Calculations on $\mathrm{Sr_{Ca}}$ in orthorhombic Pd$_{2}$CaSb [Pnma, No. 62] (1 of 8 replaced) with r2SCAN yield a unit-cell parameter a of 7.676 Å, a lattice parameter b of 7.191 Å, a unit-cell edge length c of 6.159 Å, a ⟨d⟩ from the doped site to its 11 NNs of 3.302 Å and a relative change in mean atomic volume of 0.913 %.

Calculations on Ag2MnSiS4 [I-42m] with r2SCAN yield a Debye temperature from elastic constants of 247.4 K.

Calculations on the (001) facet of monoclinic Cu$_{5}$Rh$_{2}$ [C2/c, No. 15] (film thickness 10.0 Å) with HSE06 yield a density of states within about 0.2 eV of the Fermi energy of 0.354 states/eV per atom.

Calculations on the (10-10) surface of Y2Pt3Cu [P63/mmc] (4.7 Å film) with PBEsol yield a vacuum work function of 3.65 eV.

With SCAN+rVV10, we obtain for La3YTe4O4 [C2] a computed E$_{g}$ of 0.00 eV.

Calculations on the (010) facet of monoclinic MoZr$_{2}$HfC$_{4}$ [C2/m, No. 12] (film thickness 6.4 Å) with HSE12 yield a computed E$_{g}$ of 0.00 eV.

Calculations on hexagonal Ta$_{3}$Zr$_{3}$Si$_{2}$Ge [P$\bar{6}$2m, No. 189] with mBEEF (remark: doubtful: it includes the strain energy of another functional's geometry) yield an E$_{form}$ of -0.56 eV atom⁻¹.

Calculations on rhombohedral Ga$_{2}$InRhSc$_{4}$ [R$\bar{3}$m, No. 166] with PBEsol yield a lowest zone-center optical phonon frequency (negative if imaginary) of 21.51 cm⁻¹.

Calculations on $\mathrm{Ge_{Ga}}$ in hexagonal Ga$_{2}$CuHf$_{6}$ [P$\bar{6}$2m, No. 189] (1 of 6 replaced) with r2SCAN yield a density of states within about 0.4 eV of the Fermi energy of 0.817 states/eV per atom.

With HSE06, we obtain for the (001) surface of SnSSe [F-43m] (10.6 Å film) an ionization energy of 6.21 eV.

With HSE06, we obtain for the (010) facet of orthorhombic Pt$_{3}$Fe$_{2}$ [Fdd2, No. 43] (film thickness 9.7 Å) a computed E$_{g}$ of 0.00 eV.

With OFR2, we obtain for hexagonal SnCuY$_{3}$SeS$_{6}$ [P6$_{3}$, No. 173] (two widely spaced dopants) (remark: doubtful: it includes the strain energy of another functional's geometry) an energy change ΔE on forming the pair from isolated defects of -0.048 eV.

With r2SCAN, we obtain for the (110) facet of tetragonal BiSc$_{3}$Te$_{2}$ [I4/mmm, No. 139] (film thickness 5.8 Å) a surface formation energy of 0.32 J m-2.

Calculations on the (101) facet of tetragonal ZnSc$_{4}$ [I4/mmm, No. 139] (film thickness 12.7 Å) with HSE06 yield a computed E$_{g}$ of 0.00 eV.

With BEEF-vdW, we obtain for a neutral Ir-on-Ti antisite (next to 5 Ir and 7 Ti) in Ti4Ir3 [P63/m] (28-atom cell) a density of states within about 0.4 eV of the Fermi energy of 0.707 states/eV per atom.

Calculations on trigonal Si$_{5}$C$_{3}$ [P3m1, No. 156] with MACE-MPA-0 (machine-learned potential) yield a V/N of 12.3 Å^3/atom.